Compound  Space group  Method  Result
Sr3TaP3O  Pnma  r2SCAN+SOC  spin-splitting energy ΔE (VB) 0.00 meV; α (VB spin splitting) 0.00 eV Å; conduction-band spin splitting 0.00 meV; k-linear conduction-band spin-splitting coefficient 0.00 eV Å
LaYTe$_{3}$  Cmcm, No. 63  r2SCAN+rVV10  CBM effective mass 0.56 mₑ
Ca$_{2}$LaZn$_{4}$  Immm, No. 71  r²SCAN  shear modulus G 18.3 GPa; modulus of elasticity in tension 47.8 GPa; Poisson's ratio σ 0.30; ρ$_{calc}$ 4.59 g/cc; bulk modulus −V(∂P/∂V) 38.8 GPa; universal anisotropy 0.94
C32H28CaO14PbS4  C2/m  r2SCAN+rVV10  number of electrons in occupied 2p states per C atom 2.8; occupied C 2p band center relative to the valence band maximum -5.06 eV; number of electrons in occupied 2p states per O atom 4.8; occupied O 2p band center relative to the valence band maximum -3.39 eV; number of electrons in occupied 3p states per S atom 2.1; occupied S 3p band center relative to the valence band maximum -5.94 eV
Sc$_{4}$Ti$_{2}$Sn$_{3}$C$_{3}$  C2/c, No. 15  r²SCAN  average volume of scandium atoms by Bader partitioning 10.7 Å3; average volume of titanium atoms by Bader partitioning 10.4 Å3; average volume of tin atoms by Bader partitioning 30.2 Å3; average volume of carbon atoms by Bader partitioning 16.5 Å3
La$_{6}$As$_{2}$TeSe$_{3}$  C2/m, No. 12  r2SCAN+rVV10  formation energy -2.08 eV atom⁻¹
Hf2RhGe  P21/m  r²SCAN  Rh–Ge nearest-neighbor distance 2.63 angstrom; Hf–Rh nearest-neighbor distance 2.71 angstrom
CsTl$_{2}$Cu$_{2}$F$_{7}$  Immm, No. 71  r²SCAN  computed minimum direct band gap 0.83 eV; computed band gap in the presence of spin-orbit coupling 0.65 eV
C-type FeP$_{3}$O$_{9}$  -  r2SCAN+U  splitting between the top valence band and the next same-spin band 0.01 eV
FeCoSb$_{4}$  P2/m, No. 10  r²SCAN  computed band gap 0.00 eV
PrRuSn  Pnma, No. 62  r²SCAN  average partial charge on praseodymium by Bader partitioning 1.37 e; average partial charge on ruthenium by Bader partitioning -1.08 e; average partial charge on tin by Bader partitioning -0.29 e
Sc$_{3}$InO  Cmcm, No. 63  r²SCAN  volume-normalized absorption cross section of a small nanosphere in water (400–700 nm) 21 μm²/μm³; volume-normalized absorption cross section of a small nanosphere in water (700–1350 nm) 5.0 μm²/μm³
Sc3Mg2Co  Cmmm  r²SCAN  shear modulus G 25.7 GPa; modulus of elasticity in tension 65.9 GPa; Poisson's ratio σ 0.28; ρ$_{calc}$ 3.06 g/cc; bulk modulus −V(∂P/∂V) 50.2 GPa; universal anisotropy 0.15
Ca$_{3}$NiIn$_{3}$Ge$_{2}$  P$\bar{6}$2m, No. 189  r²SCAN  bulk resistivity times mean free path along the axis where the product is largest 35.2 ×10⁻¹⁶ Ω m²
C$_{14}$H$_{14}$BrNO$_{3}$  P$\bar{1}$, No. 2  r2SCAN+rVV10  average partial charge on carbon by Bader partitioning 0.28 e; average partial charge on hydrogen by Bader partitioning 0.09 e; average partial charge on oxygen by Bader partitioning -1.21 e; average partial charge on nitrogen by Bader partitioning -1.33 e; average partial charge on bromine by Bader partitioning -0.21 e
Sc$_{4}$Ni$_{2}$PdIn  R$\bar{3}$m, No. 166  r²SCAN  average partial charge on scandium by Bader partitioning 1.50 e; average partial charge on nickel by Bader partitioning -1.41 e; average partial charge on palladium by Bader partitioning -1.92 e; average partial charge on indium by Bader partitioning -1.26 e
Mn$_{2}$Al$_{3}$Si$_{2}$  Cm, No. 8  HSE  computed band gap 0.00 eV
ZrNbO$_{4}$  C2/m, No. 12  r²SCAN  shear modulus G 49.7 GPa; modulus of elasticity in tension 137 GPa; Poisson's ratio σ 0.37; ρ$_{calc}$ 4.90 g/cc; bulk modulus −V(∂P/∂V) 181 GPa; universal anisotropy 2.7
Ca5PdAg2  Pbam  r²SCAN  principal component of the electric field gradient at the palladium site -8.42 ×10²¹ V/m²; palladium electric field gradient (EFG) asymmetry parameter 0.16; absolute value of the nuclear quadrupole coupling constant of palladium 134 MHz; highest Pd NQR frequency 40.1 MHz; principal component of the electric field gradient at the silver site -1.86 ×10²¹ V/m²; silver electric field gradient (EFG) asymmetry parameter 0.80
Ba$_{5}$Sr$_{4}$Mg$_{2}$  Pbam, No. 55  r²SCAN  atomic volume 55.1 Å3/atom
La$_{3}$YN$_{4}$  P2/c, No. 13  r²SCAN  density of states effective mass for electrons 0.84 mₑ; effective conduction band density of states (300 K) 1.9e+19 cm^-3; energy offset of the second conduction band from the first 0.00 eV; hole effective mass 0.69 mₑ; m$_{dh}$* 1.7 mₑ; effective density of states at the valence band edge at 300 K 5.6e+19 cm^-3
Ba$_{6}$Tc$_{2}$ON$_{6}$  R$\bar{3}$, No. 148  r²SCAN  bulk resistivity times mean free path along the axis where the product is largest 146 ×10⁻¹⁶ Ω m²; spin polarization P of the electric current 100 %
K$_{5}$SrNbP$_{4}$  Cc, No. 9  r2SCAN+rVV10  hole effective mass at 12 degrees from the crystallographic c direction 7.2 mₑ; hole mass along the b-axis 9.5 mₑ; hole effective mass at 12° from the normal to the bc plane 11 mₑ
Ta$_{4}$CrMn  P4/mmm, No. 123  r²SCAN  ε$_{2}$^inter(0.5 eV) 44; ε$_{2}$^inter(0.75 eV) 28; ε$_{2}$^inter(1 eV) 27; ε$_{2}$^inter(1.25 eV) 27; ε$_{2}$^inter(1.5 eV) 28; ε$_{2}$^inter(2 eV) 31
YZnInTe$_{3}$  Cmcm, No. 63  r2SCAN+rVV10  hole mass along the b-axis 0.34 mₑ; hole effective mass along a 0.40 mₑ; effective hole mass along the crystallographic c axis 0.87 mₑ
CsSrAs  Pnma, No. 62  r2SCAN+rVV10  hole mass along the b-axis 2.4 mₑ; hole effective mass along a 4.0 mₑ; effective hole mass along the crystallographic c axis 5.7 mₑ
Co3(SeO3)3·H2O  P-1  HSE  computed band gap 4.32 eV
HfMnPt$_{2}$  P4/mmm, No. 123  r²SCAN  ε$_{2}$^inter(3 eV) 9.8; ε$_{2}$^inter(5 eV) 13
Ti$_{2}$Zn$_{3}$  I4/mmm, No. 139  r²SCAN  logarithmic derivative of the magnetic moment with respect to volume 0.85; bulk modulus −V(∂P/∂V) 112 GPa
VCoNiRh  Pmmm, No. 47  r²SCAN  total magnetic moment per atom 0.21 Bohr magnetons per atom
CsCuNpS$_{3}$  Cmcm, No. 63  r2SCAN+rVV10  CBM effective mass 3.50 mₑ
CaMg2(PO4)2  P-3  r²SCAN  shear modulus G 32.6 GPa; modulus of elasticity in tension 87.3 GPa; Poisson's ratio σ 0.34; ρ$_{calc}$ 2.66 g/cc; bulk modulus −V(∂P/∂V) 90.1 GPa; universal anisotropy 0.43